[SG4] BaCuSi in P-6m2: electronic DOS in a window of about ±0.2 eV centered on the Fermi energy = 0.773 states/eV per atom, average Fermi velocity = 3.728 10⁵ m/s, direction-averaged ωp = 4.283 eV, ab-plane unscreened plasma frequency = 5.142 eV, Drude plasma frequency for light polarized along c = 1.470 eV, ⟨ρλ⟩ (orientational average) = 15.76 10⁻¹⁶ Ω m²